Q: What does r²SCAN+rVV10 give for La3Al (Pm-3m, no. 221)?
A: The magnetic moment is 0.00 μB per atom.

Task: estimate the DFT-r2SCAN result for Co3Se8 (R-3).
Answer: magnetic moment 0.09 μB per atom

Task: estimate the rev-vdW-DF2 result for TiTeSe (P3m1, no. 156).
Answer: magnetic moment 0.00 μB per atom

Q: What does DFT-r2SCAN give for TaCoNi2 (Ama2, no. 40)?
A: The magnetic moment is 0.00 μB per atom.

Q: What does vdW-DF-cx give for LaHBr (R-3m)?
A: The magnetic moment is 0.00 μB per atom.

Task: estimate the DFT-PBE result for ThPa3 (Pm-3m, no. 221).
Answer: magnetic moment 0.00 μB per atom

Task: estimate the DFT-r2SCAN result for Gd2Cu3 (I4/mmm, no. 139).
Answer: magnetic moment 0.00 μB per atom

Task: estimate the DFT-r2SCAN result for LiGaSi2N4 (Pm, no. 6).
Answer: magnetic moment 0.00 μB per atom

Q: What does optB86b-vdW give for La2GeI2 (R-3m, no. 166)?
A: The magnetic moment is 0.00 μB per atom.

Q: What does DFT-r2SCAN give for perovskite-type CeRh3B (remark: the magnetic order is undecided)?
A: The magnetic moment is 0.04 μB per atom.

Q: What does DFT-r2SCAN give for AcGaGe (P-3m1, no. 164)?
A: The magnetic moment is 0.00 μB per atom.

Task: estimate the HSE06+D3 result for NaPbIO6 (P312, no. 149).
Answer: magnetic moment 0.00 μB per atom

Task: estimate the BEEF-vdW result for PaAl4 (I4/mmm, no. 139) (remark: the magnetic order is undecided).
Answer: magnetic moment 0.18 μB per atom

Task: estimate the r²SCAN+rVV10 result for BiAsO4 (I41/a).
Answer: magnetic moment 0.00 μB per atom

Q: What does DFT-PBE give for KCu2S2 (I4/mmm, no. 139)?
A: The magnetic moment is 0.00 μB per atom.

Task: estimate the DFT-r2SCAN result for BaPtP (P213, no. 198).
Answer: magnetic moment 0.00 μB per atom

Q: What does DFT-PBE give for ThB2 (P6/mmm)?
A: The magnetic moment is 0.00 μB per atom.

Task: estimate the DFT-r2SCAN result for K2Sn2O3 (I213, no. 199).
Answer: magnetic moment 0.00 μB per atom

Q: What does DFT-r2SCAN give for ordered Ba0.5Sr0.5Al3 (Pmm2, no. 25)?
A: The magnetic moment is 0.00 μB per atom.

Task: estimate the DFT-r2SCAN result for Rb2Li3InS4 (P4222, no. 93).
Answer: magnetic moment 0.00 μB per atom

Task: estimate the DFT-PBE result for LaScAg2 (Fm-3m, no. 225).
Answer: magnetic moment 0.00 μB per atom

Q: What does DFT-r2SCAN give for Ca3Pt (Pnma)?
A: The magnetic moment is 0.00 μB per atom.

Task: estimate the DFT-r2SCAN result for ordered Cs0.5Na0.5Pd2P2 (Amm2, no. 38).
Answer: magnetic moment 0.00 μB per atom

Task: estimate the r²SCAN+D4 result for AuThN (R-3m, no. 166).
Answer: magnetic moment 0.00 μB per atom